Calculated properties

At the r²SCAN level, the (11-20) surface of CdZnSeS [#160] shows an IP of 5.8 eV.
According to r2SCAN+U, the (110) surface of MgTiVO4 [P4122] has an IP of 3.4 eV.
According to r²SCAN, the (121) surface of NdAlO3 [#74] (remark: 4f levels left out) has an IP of 6.7 eV.
According to r²SCAN, the (110) surface of MgBeTe2 [Pna21] has an IP of 6.0 eV.
At the r²SCAN level, the (001) surface of CrO(PO4) [#85] shows an IP of 7.7 eV.
At the r2SCAN+rVV10 level, the (110) surface of Al6As4S3 [#36] shows an IP of 6.1 eV.
According to r²SCAN, the (10-17) surface of Sr3Cd2As2Se2 [#166] has an IP of 3.9 eV.
According to r2SCAN+U+rVV10, the (01-12) surface of LuCuO2 [#166] has an IP of 5.2 eV.
According to r²SCAN, the (001) surface of Li4ZnTeO6 [Fddd] has an IP of 5.5 eV.
According to r2SCAN+rVV10, the (10-10) surface of wurtzite MgTe has an IP of 6.1 eV.
According to r²SCAN, the (001) surface of NaCaGd2AlTiO8 [P-421m] has an IP of 4.4 eV.
At the r2SCAN+rVV10 level, the (010) surface of Li3TaSe4 [#15] shows an IP of 5.9 eV.